First-principles data

Compound; Theory; Remark; Formation energy relative to CH4(g) and H2(g) [eV]
CH3CH2C/Ru(0001); r²SCAN+rVV10//rev-vdW-DF2; the same calculation in rev-vdW-DF2 missed its lab check; 1.47